Formula & System & Functional & Remark & φ (uncoated substrate) [eV] \\
\hline
clean Ir(111) & ordered monolayer of the phosphonic acid C10H6F17O3P (R-PO(OH)2 → RPO3H* + ½ H2, R = 1H,1H,2H,2H-perfluorodecyl), 2.24 molecules per square nanometre, with 1 in the computational cell & optB88-vdW on rev-vdW-DF2 geometries & not checked against measurements; noisy by about 0.05 eV & 5.77 \\
clean Al(111) & ordered monolayer of the phosphonic acid C6H7O3P (R-PO(OH)2 → RPO3H* + ½ H2, R = phenyl), 4.15 molecules per square nanometre, with 2 in the computational cell & optB88-vdW on rev-vdW-DF2 geometries & not checked against measurements; noisy by about 0.05 eV & 4.21 \\